DFT results

Neutral B<sub>i</sub> in LaTiGe<sub>3</sub> (P6<sub>3</sub>/mmc) (30-atom cell) was studied in HISS, where its electronic density of states near the Fermi level (within about 0.4 eV) equals 0.281 states/eV per atom.